Computed values

tetragonal Mg₂ZnV₂O₈ [No. 82], temperature: 200 by HSE06 => lattice thermal conductivity along c at 200 K by the Boltzmann equation in HSE06 0.93 W/(m K)
triclinic K₄ZnSeS₂ [No. 2], temperature: 200 by HSE06 => lattice thermal conductivity along c at 200 K by the Boltzmann equation in HSE06 0.51 W/(m K)